[Cu(HSO₄)(H₂O)₃](aq), distorted seesaw, singlet, ligand bound by 1 sulfuryl O, protonated at sulfuryl O; ligand, in any protonation state: sulfate; ωB97M-V/SMD//B3LYP-D4 with no outer waters; Wiberg bond order from Cu to the ligand's sulfuryl O: 0.07; lowest Cu–H2O bond order (Wiberg): 0.05; largest Wiberg index between copper and any aqua ligand: 0.17